Relaxed structures from a DFT study of MoCl5 adsorbed on fluorinated bixbyite Y2O3(111), with 3.1 bridging F per nm²

They can include metastable forms and reference structures, such as a clean host or a free molecule. Learned potentials proposed many of the starting structures, and made any amorphous part.

A slab (Cl5F12MoO66Y48, net moment 1 μB), relaxed in r2SCAN+rVV10 with the first 43 atoms held:
132
Lattice="14.9658 0 0 -7.4829 12.9608 0 0 0 30" pbc="T T F"
F 4.047 0.017 5.001
F 12.923 3.493 5
F 5.474 9.456 5.006
F 0.049 6.609 5.212
F -1.782 9.61 5.212
F 1.732 9.696 5.212
O 3.622 6.319 5.573
O -3.82 6.661 5.574
O 0.197 12.935 5.573
O 10.936 0.109 5.799
O 9.258 3.16 5.781
O 2.113 3.43 5.799
O 5.593 3.358 5.781
O 7.597 6.435 5.781
O 9.4 9.412 5.8
Y -1.974 5.538 6.064
Y 3.67 8.479 6.064
Y -1.698 11.896 6.064
Y 3.773 2.04 6.223
Y 7.346 2.067 6.154
Y 11.31 2.242 6.223
Y 9.499 5.325 6.154
Y 5.602 5.561 6.154
Y 7.366 8.671 6.223
Y 0 8.637 6.348
Y 1.764 5.469 6.401
Y -3.626 8.694 6.401
Y 1.86 11.75 6.401
Y 0.272 2.369 6.498
Y -5.563 11.536 6.499
Y 5.291 12.004 6.497
O 1.866 0.789 6.745
O 13.347 1.215 6.743
O 7.237 10.947 6.746
O 5.519 0.789 7.097
O 11.52 4.381 7.097
O -0.263 4.499 7.071
O 5.409 7.783 7.095
O 3.713 10.479 7.072
O -3.451 10.934 7.072
O -1.658 7.551 7.281
O 1.77 7.746 7.28
O -0.112 10.617 7.281
O 7.583 2.32 8.287
O 5.712 5.24 8.298
O 9.182 5.457 8.314
O 11.043 1.954 8.451
O 3.659 2.427 8.451
O 7.761 8.591 8.477
O 2.046 5.142 8.608
O -4.048 8.621 8.638
O 2.002 12.137 8.608
O 0.25 2.142 8.708
O -5.755 11.669 8.734
O 5.506 12.098 8.722
Y 2.127 0.943 9.085
Y 13.099 1.372 9.089
Y 7.245 10.651 9.112
Y 5.648 1.334 9.177
Y 10.987 4.229 9.193
Y 5.823 7.406 9.198
Y 0.013 4.319 9.292
Y 7.492 4.325 9.336
Y -3.73 10.794 9.293
Y 3.724 10.804 9.278
Y 9.151 1.223 9.432
Y 3.982 4.422 9.459
Y 1.887 7.265 9.505
Y 9.315 7.332 9.539
Y -2.099 7.693 9.518
Y 0.233 10.934 9.512
O -0.224 6.476 9.875
O 1.981 9.501 9.875
O -1.748 9.915 9.895
O 4.043 0.008 9.966
O 12.934 3.5 9.985
O 5.482 9.486 9.992
O 7.218 0.049 10.161
O 11.28 6.259 10.218
O 3.937 6.666 10.155
O 9.277 3.373 10.33
O 5.799 3.215 10.354
O 7.402 6.335 10.38
O 13.226 0.891 11.296
O 1.663 1.123 11.291
O 9.581 0.842 11.514
O 0.275 4.117 11.505
O 3.443 4.25 11.545
O -4.04 10.666 11.524
O 7.619 10.863 11.459
O 3.75 11.134 11.52
O 9.299 7.899 11.734
O 1.643 7.428 11.83
O -1.799 7.801 11.814
O 0.227 10.627 11.841
Y -0.198 6.23 12.121
Y 2.164 9.579 12.095
Y -1.939 10.013 12.143
Y 0.036 0.015 12.246
Y -1.742 3.157 12.188
Y 5.513 9.971 12.164
Y -3.812 12.946 12.174
Y 3.682 6.378 12.417
Y -3.701 6.593 12.431
Y 0.132 12.897 12.398
Y 9.387 3.002 12.48
Y 5.48 3.284 12.505
Y 11.319 0.171 12.565
Y 1.966 3.09 12.55
Y 7.716 6.4 12.562
O 4.05 8.522 12.616
O 9.486 5.186 12.704
O 5.76 5.427 12.747
Y -5.641 9.825 12.671
O -2.07 5.202 12.82
O -1.907 12.157 12.789
O 7.377 2.163 12.855
O 3.814 1.974 13.05
O 11.383 2.301 13.043
F 5.757 12.019 13.31
F -5.595 12.141 13.323
F -0.042 2.018 13.38
F 1.885 5.2 13.53
O 6.865 8.47 13.507
F -3.712 8.788 13.476
F 2.017 12.115 13.579
Cl 8.228 6.615 15.303
Mo 6.561 8.413 15.289
Cl 4.957 10.109 15.324
Cl 8.426 10.099 15.273
Cl 4.836 6.849 15.395
Cl 6.869 8.505 17.56

A slab (Cl5F12MoO66Y48, net moment 1 μB), relaxed in r2SCAN+rVV10 with the first 43 atoms held:
132
Lattice="14.9658 0 0 -7.4829 12.9608 0 0 0 30" pbc="T T F"
F 4.047 0.017 5.001
F 12.923 3.493 5
F 5.474 9.456 5.006
F 0.049 6.609 5.212
F -1.782 9.61 5.212
F 1.732 9.696 5.212
O 3.622 6.319 5.573
O -3.82 6.661 5.574
O 0.197 12.935 5.573
O 10.936 0.109 5.799
O 9.258 3.16 5.781
O 2.113 3.43 5.799
O 5.593 3.358 5.781
O 7.597 6.435 5.781
O 9.4 9.412 5.8
Y -1.974 5.538 6.064
Y 3.67 8.479 6.064
Y -1.698 11.896 6.064
Y 3.773 2.04 6.223
Y 7.346 2.067 6.154
Y 11.31 2.242 6.223
Y 9.499 5.325 6.154
Y 5.602 5.561 6.154
Y 7.366 8.671 6.223
Y 0 8.637 6.348
Y 1.764 5.469 6.401
Y -3.626 8.694 6.401
Y 1.86 11.75 6.401
Y 0.272 2.369 6.498
Y -5.563 11.536 6.499
Y 5.291 12.004 6.497
O 1.866 0.789 6.745
O 13.347 1.215 6.743
O 7.237 10.947 6.746
O 5.519 0.789 7.097
O 11.52 4.381 7.097
O -0.263 4.499 7.071
O 5.409 7.783 7.095
O 3.713 10.479 7.072
O -3.451 10.934 7.072
O -1.658 7.551 7.281
O 1.77 7.746 7.28
O -0.112 10.617 7.281
O 7.582 2.312 8.306
O 5.697 5.235 8.298
O 9.16 5.396 8.296
O 11.028 1.938 8.46
O 3.646 2.424 8.463
O 7.759 8.58 8.45
O 2.037 5.161 8.614
O -4.04 8.619 8.618
O 1.982 12.159 8.624
O 0.257 2.133 8.717
O -5.731 11.661 8.724
O 5.499 12.099 8.713
Y 2.119 0.928 9.071
Y 13.092 1.361 9.08
Y 7.237 10.651 9.096
Y 5.633 1.354 9.194
Y 10.987 4.199 9.182
Y 5.824 7.41 9.183
Y 0.011 4.326 9.293
Y -3.717 10.766 9.318
Y 3.724 10.791 9.299
Y 7.483 4.323 9.351
Y 9.136 1.226 9.473
Y 3.963 4.443 9.459
Y 1.863 7.312 9.525
Y 9.326 7.306 9.452
Y -2.105 7.664 9.494
Y 0.204 10.962 9.529
O -0.22 6.474 9.89
O 1.945 9.544 9.919
O -1.742 9.87 9.889
O 4.037 0.006 10.02
O 12.943 3.476 9.978
O 5.489 9.455 9.982
O 11.296 6.196 10.15
O 7.181 0.095 10.229
O 3.921 6.703 10.17
O 5.771 3.253 10.355
O 9.284 3.385 10.379
O 7.383 6.333 10.372
O 13.178 0.872 11.303
O 1.669 1.071 11.321
O 7.632 10.972 11.318
O 0.288 4.114 11.505
O 9.442 7.874 11.529
O 3.812 11.136 11.48
O 9.559 0.822 11.589
O 3.434 4.287 11.56
O -3.937 10.69 11.606
O 1.617 7.485 11.846
O -1.837 7.762 11.781
O 0.135 10.754 11.814
Y -0.205 6.239 12.144
Y -1.752 3.154 12.184
Y 2.155 9.697 12.179
Y 5.632 9.85 12.188
Y -1.916 9.854 12.193
Y -3.998 12.931 12.158
Y 7.455 12.947 12.229
Y 3.63 6.449 12.399
Y -3.757 6.549 12.379
Y 11.364 0.131 12.544
Y 1.961 3.112 12.547
Y 9.372 3.084 12.533
Y 5.469 3.356 12.501
Y 7.628 6.595 12.523
Y 0.26 12.946 12.457
Y 9.223 9.705 12.612
O 7.356 2.219 12.769
O -2.077 5.183 12.791
O 4.002 8.584 12.794
O 3.841 1.944 12.943
O 9.375 5.278 12.867
O 5.692 5.529 12.865
O 11.367 2.3 13.03
O 7.31 8.698 13.07
F -5.762 12.053 13.331
F -0.048 2.021 13.363
F 2.16 11.811 13.431
F 5.762 11.897 13.388
O -2.01 12.101 13.425
F 1.868 5.21 13.537
F -3.9 8.538 13.462
Cl -0.792 9.653 14.676
Mo -1.983 11.909 15.243
Cl 7.631 0.106 15.268
Cl -4.03 10.775 15.366
Cl 4.464 0.887 15.839
Cl -1.45 11.24 17.375

A slab (Cl5F12MoO66Y48, net moment 1 μB), relaxed in r2SCAN+rVV10 with the first 43 atoms held:
132
Lattice="14.9658 0 0 -7.4829 12.9608 0 0 0 30" pbc="T T F"
F 4.047 0.017 5.001
F 12.923 3.493 5
F 5.474 9.456 5.006
F 0.049 6.609 5.212
F -1.782 9.61 5.212
F 1.732 9.696 5.212
O 3.622 6.319 5.573
O -3.82 6.661 5.574
O 0.197 12.935 5.573
O 10.936 0.109 5.799
O 9.258 3.16 5.781
O 2.113 3.43 5.799
O 5.593 3.358 5.781
O 7.597 6.435 5.781
O 9.4 9.412 5.8
Y -1.974 5.538 6.064
Y 3.67 8.479 6.064
Y -1.698 11.896 6.064
Y 3.773 2.04 6.223
Y 7.346 2.067 6.154
Y 11.31 2.242 6.223
Y 9.499 5.325 6.154
Y 5.602 5.561 6.154
Y 7.366 8.671 6.223
Y 0 8.637 6.348
Y 1.764 5.469 6.401
Y -3.626 8.694 6.401
Y 1.86 11.75 6.401
Y 0.272 2.369 6.498
Y -5.563 11.536 6.499
Y 5.291 12.004 6.497
O 1.866 0.789 6.745
O 13.347 1.215 6.743
O 7.237 10.947 6.746
O 5.519 0.789 7.097
O 11.52 4.381 7.097
O -0.263 4.499 7.071
O 5.409 7.783 7.095
O 3.713 10.479 7.072
O -3.451 10.934 7.072
O -1.658 7.551 7.281
O 1.77 7.746 7.28
O -0.112 10.617 7.281
O 7.572 2.321 8.298
O 5.69 5.237 8.301
O 9.154 5.382 8.288
O 7.748 8.586 8.443
O 11.042 1.937 8.451
O 3.643 2.419 8.468
O 2.023 5.165 8.624
O -4.036 8.622 8.605
O 1.992 12.16 8.61
O 0.263 2.139 8.726
O -5.728 11.66 8.73
O 5.499 12.099 8.717
Y 2.119 0.924 9.082
Y 13.1 1.358 9.085
Y 7.236 10.653 9.106
Y 5.632 1.355 9.192
Y 10.99 4.201 9.18
Y 5.818 7.412 9.187
Y 0.003 4.333 9.303
Y -3.729 10.755 9.332
Y 3.723 10.787 9.301
Y 9.145 1.238 9.437
Y 7.483 4.328 9.355
Y 9.32 7.309 9.415
Y 3.958 4.444 9.458
Y 1.851 7.313 9.535
Y -2.137 7.666 9.504
Y 0.231 10.974 9.492
O -0.258 6.49 9.921
O 1.951 9.532 9.912
O -1.725 9.873 9.88
O 12.946 3.472 9.987
O 5.479 9.46 9.977
O -3.442 12.953 10.041
O 11.289 6.19 10.138
O 7.199 0.114 10.204
O 3.91 6.702 10.175
O 9.284 3.371 10.35
O 5.77 3.251 10.355
O 7.385 6.344 10.372
O 13.201 0.871 11.313
O 1.683 1.054 11.344
O 7.616 10.985 11.328
O 9.485 7.942 11.435
O 9.594 0.838 11.546
O 0.29 4.141 11.528
O 3.786 11.135 11.49
O 3.444 4.273 11.559
O -3.904 10.651 11.641
O 0.19 10.803 11.73
O 1.593 7.477 11.858
O -1.941 7.812 11.869
Y -1.818 9.926 12.134
Y -1.746 3.155 12.192
Y -0.256 6.264 12.158
Y 2.138 9.691 12.197
Y 5.612 9.856 12.178
Y -3.993 12.912 12.182
Y 7.467 12.935 12.257
Y 7.778 0.01 12.407
Y 3.627 6.445 12.408
Y 11.128 6.518 12.399
Y 11.377 0.136 12.537
Y 9.382 3.06 12.5
Y 5.472 3.356 12.497
Y 7.632 6.597 12.53
Y 1.97 3.113 12.557
Y 9.202 9.649 12.66
O 7.364 2.207 12.766
O -2.108 5.184 12.787
O 9.339 5.222 12.768
O 3.985 8.581 12.797
O 5.699 5.528 12.865
O 3.854 1.931 12.97
O 11.377 2.296 13.038
O 7.261 8.688 13.016
O -1.855 12.098 13.339
F -0.035 2.028 13.376
F 2.137 11.892 13.447
F 5.753 11.896 13.401
F -5.74 12.02 13.378
F 1.939 5.183 13.577
F 10.155 7.93 13.862
Cl -0.261 9.71 14.484
Cl -3.549 10.189 14.825
Mo -1.787 11.774 15.135
Cl 7.57 0.24 15.346
Cl 4.237 0.428 15.783
Cl -1.43 10.932 17.235
